First-principles data

[r2SCAN+rVV10 shifted to the HSE06 gap] triclinic C14H26CuO20S2 (P-1): principal refractive index at 589 nm (5° from a) = 1.50, index of refraction at 19° to the b-axis for a wavelength of 589 nm = 1.71, principal index of refraction at λ = 589 nm with vibration direction 10° from c = 1.76